Calculated properties

- amorphous phase of HfAl2O5, reaction Al-O + H2 → Al-H + H-O of one molecule with one Al-O bond, for one 1.8 Å Al–O bond chosen for its low-energy transition state, attacked Al coordinated by 4 O, leaving O by 3 Al, Al–O–Al angles 120° and 131° to that bond: transition-state theory on r²SCAN+rVV10 (remark: not checked against measurements; a learned potential made the glass; other bonds change too; may be several orders of magnitude too high; the search is unsure in glasses with a metal; rough, as the saddle's unstable mode wasn't resolved; includes a lasting rearrangement of the glass; no tunnelling or back reaction) common logarithm of the rate per bond in s⁻¹ at sorption equilibrium with 1 bar of gas at 25 °C -7.1
- amorphous Ta3N5, reaction Ta-N + NH3 → Ta-NH2 + H-N of one molecule with one Ta-N bond, at one 2.06 Å bond picked as typical, with the attacked Ta bonded to 5 N, and the leaving N to 4 Ta at angles of 100°, 112° and 134° to the bond: transition-state theory on r²SCAN+rVV10 (remark: not checked against measurements; a learned potential made the glass; other bonds change too; the search is unsure in glasses with a metal; the attacked bond doesn't fully break; no tunnelling or back reaction) common logarithm of the rate per bond in s⁻¹ at sorption equilibrium with 1 bar of gas at 400 °C -12.2, common logarithm of the rate per bond in s⁻¹ at sorption equilibrium with 1 bar of gas at 900 °C -5.0